DFT results

When orthorhombic KO$_7$V$_3$ (space group #59) is calculated with r2SCAN, the volume is 15 Å³/atom. When orthorhombic Be$_2$Te$_3$Zn (space group #44) is calculated with r2SCAN, the volume is 24 Å³/atom. When a (101)-oriented surface of triclinic ordered GaSe$_{0.5}$S$_{2.5}$ (space group #1) is calculated with r2SCAN+rVV10 (remark: perhaps lowered by a distortion), the surface energy is 0.3 J/m2. We ran r2SCAN+rVV10 on orthorhombic Co$_8$Pt (space group #63) and found that its density is 11.04 g/cm³, its energy above competing phases is 34 meV/atom, its cohesive energy is 5.13 eV/atom and its states at Fermi level is 0.74 per eV per atom. When the neutral V$_{S}$ defect in cubic Na$_3$AsS$_3$ (sodium thioarsenite) (space group #198) is calculated with r2SCAN, the change of the net moment by a vacancy is 0.00 μB. We ran r2SCAN+rVV10 on KGd2CuSe4 (space group Cmcm) and found that its largest atomic moment is 6.97 μB, its magnetisation is 0.00 T and its lead of parallel spins over the best other order is -4 meV per magnetic atom. When Li6UPd12 (space group R-3) is calculated with r2SCAN, the volume is 15 Å³/atom. When orthorhombic AsSSc$_3$ (space group #62) is calculated with PBEsol, the net moment is 0.0 μB/atom.